DFT results

We ran HSE06 hybrid DFT on a Fe substitutional on Ga next to a B substitutional on Ga in wurtzite GaN [P6_3mc] (charge-state-specific ground-state geometry) (remark: a charge isn't stable at this strain; not checked against measurements) and found that its change in defect formation energy at -2% biaxial strain in the (001) plane for charge state +1, with the Fermi level at the VBM is -188 meV.